DFT results

compound & system & theory & remark & ²⁷Al C_Q [MHz] & Voronoi atomic spin population ρ [electrons] \\
\hline
AlN & Ge-Mg pair (Ge_Al–Mg_Al), charge -1, spin 1/2, about C1 symmetry, nucleus: Al with 4 N at 1.84 to 1.90 Å, 3.22 Å from the atom with the most spin & DD-PBE0 on HSE06 geometries & this charge is never the stable one & -4.56 & 0.015 \\